First-principles data

CuAu-ordered GaAlAs2 by DFT (PBEsol) -> relative energy vs. the R3m polymorph 1.54 meV atom⁻¹
CdZnTe2 (P3m1) by PBEsol+D3(BJ) -> relative energy vs. the R3m polymorph 5.29 meV atom⁻¹
SnHfO3 (R3m), starting from the R3c structure by rSCAN -> relative energy vs. the R3m polymorph 0.17 meV atom⁻¹
V2GaC (P63/mmc) by BLYP (remark: doubtful: it includes the strain energy of another functional's geometry) -> relative energy vs. the R3m polymorph -17.94 meV atom⁻¹